Cs2TeO2F4 in #12, (010) surface, film thickness 6.3 Å | r²SCAN+D4 | electron affinity (EA) 1.70 eV
orthorhombic bismuth trifluoride, (100) surface, film thickness 6.5 Å | HSE | electron affinity (EA) 2.51 eV
MgHgS2 in #166, (11-20) surface, film thickness 5.9 Å | HSE | electron affinity (EA) 3.30 eV
Pt2S3Se in #8, nanosheet, 1L | optB88-vdW (remark: doubtful) | electron affinity (EA) 4.82 eV
PbSn2S2Se in #36, (110) surface, film thickness 11.3 Å | r²SCAN (remark: doubtful: the cell's symmetry or starting geometry may have kept it from a lower structure) | electron affinity (EA) 3.32 eV
KIBr2 in #166, (10-10) surface, film thickness 9.1 Å | N12 | electron affinity (EA) 4.05 eV
MnZnF4 in P21/c, (010) surface, 4.8 Å film | GGA-PBEsol (remark: not the ground state) | electron affinity (EA) 4.14 eV
CaHfO3 in R-3, (11-20) surface, 11.0 Å film | GGA-PBEsol | electron affinity (EA) 2.21 eV